Crystal & Case & Theory & Remark & Result \\
\hline
bare β-Si3N4(0001) & band of the antisymmetric Si-N stretch of N bonded to Hf and two Si (3 modes per cell) at the reacting site after the step HfCl4 → HfCl3* + Cl*, 1.5 nm² cell & HSE06-D3(BJ) & not checked against measurements; the product may have lower forms & per-cell infrared absorption intensity for light polarized normal to the surface 61 km/mol \\
SiO₂ layer on the (001) surface of silicon & O atom (bonded to 2 Si at 1.57 to 1.80 Å with an angle of 144°; 3.6 Å from the defect's centre; 3.1 Å into the amorphous SiO2 from the interface) at an O dangling bond (backed by one Si) (charge -1; 4.0 Å into the amorphous SiO2 from the interface) in a stack & HSE06 ΔSCF & atoms' shifts narrowly missed their lab check; one small model of the interface & O 1s core-level shift (CLS) referenced to the same atom in the defect-free cell -2.49 eV \\
uncovered (0001) face of ruthenium & C atom (bonded to 2 H and O, and to Ru of the surface) of intact adsorbed HCHO, θ = 0.99 nm⁻² & r²SCAN ΔSCF on r²SCAN+rVV10 geometries & - & C 1s BE (vs. E_F, one-point calibration to experiment) 284.17 eV \\
OH-covered Cu₂O(100) (5.6 bridging OH per nm²), a model for native Cu oxide & reaction C5H7O2* + H2 → Hacac + H* at a full inhibitor layer of acetylacetone (enol) (bound by Hacac + OH* → C5H7O2* + H2O; 2.8 per nm²), 1.43 nm² surface unit cell, gas-phase pressure of 10 Pa & transition-state theory on optB88-vdW//r²SCAN+rVV10 & r2SCAN+rVV10 missed its lab check on layers' densities and losses; a higher saddle may lie on the way & Arrhenius activation energy E_a with the adsorbed state as initial state, T = 250 °C 1.01 eV; decadic logarithm of the rate coefficient in s⁻¹ for reaction out of the adsorbed state at 250 °C 0.4; log k_b (base 10, backward reaction, s⁻¹) at 250 °C 4.1; log10 of the probability of reaction per gas-surface collision at 250 °C -12.0 \\
gas-phase dissociative electron attachment e⁻ + SnMe3Cl → SnMe3 + Cl⁻ & - & ωB97M-V//ωB97X-D3(BJ) & not checked against measurements & thermochemical threshold E_th(0 K) 0.70 eV \\
gas-phase ligand-exchange reaction TaI₅ + SiH₂Cl₂ → TaHI₄ + SiHCl₂I & - & ωB97X-D3(BJ) & - & ΔS_rxn at 298 K and 1 bar 20.6 J/(mol K); change in zero-point energy on reaction -0.2 kJ/mol \\
the reaction Cu(CH3C(O)CHC(CH2)O)(acac)* → Cu(acac)* + CH3C(O)CHC(CH2)O* on Cu(111) & acac: acetylacetonate & harmonic transition-state theory on r²SCAN+rVV10//rev-vdW-DF2 & the same calculation in rev-vdW-DF2 missed its lab check on barriers & log₁₀ of the forward rate constant k_f (s⁻¹) at 200 °C 6.8; log₁₀ of the forward rate constant k_f (s⁻¹) at 300 °C 7.7; log₁₀ of the forward rate constant k_f (s⁻¹) at 400 °C 8.4; log10(k_rev/s⁻¹) at 300 °C, per site at unit coverages 10.4 \\
single Mo atom adsorbed on a two-monolayer pseudomorphic Mo film on Ta(110) & - & PBEsol & the same calculation in r2SCAN+rVV10 missed its lab check on metal adatoms; the added element's arrangement is assumed & energy of adsorption from the free atom (negative for stable adsorption) -5.725 eV \\